Calculated properties

rev-vdW-DF2 run on reaction Ru(C6H6)(tmm)* + O* → Ru(CH2C(CH)CH2)(C6H6)* + OH* on Ru(0001), tmm: trimethylenemethane (remark: this method puts whole depositions too far uphill) finished: energy of reaction with all species adsorbed separately = -1.86 eV
optB88-vdW//rev-vdW-DF2 run on the reaction BBB* → B2* + B* on Mo(321) (remark: not checked against measurements) finished: energy of reaction with all species adsorbed separately = 0.60 eV